formula  space group  case  functional  result
B2 RhBe  -  (110) surface plane  DFT-r2SCAN  specific surface energy 2.43 J/m^2
Cd2SnGeP4  I-4  -  DFT-r2SCAN  static dielectric constant ε0 13.4